Simulation summary

* Hf(MeCp)2Me(OMe) adsorbed on α-cristobalite SiO2(101) with 2.4 OSiMe3 and 2.4 OH per nm², non-dissociative adsorption, θ = 0.61 nm⁻²: ωB97M-V//r2SCAN+rVV10 (remark: not checked against measurements; one of several forms of this termination) adsorption energy (negative if bound) -0.90 eV
* ZnEt2 adsorbed on chlorinated monoclinic HfO2(-111), with 2.3 terminal Cl and 6.9 bridging Cl per nm², non-dissociative adsorption, θ = 0.76 nm⁻²: HSE06-D3//r2SCAN+rVV10 (remark: not checked against measurements) adsorption energy (negative if bound) -0.68 eV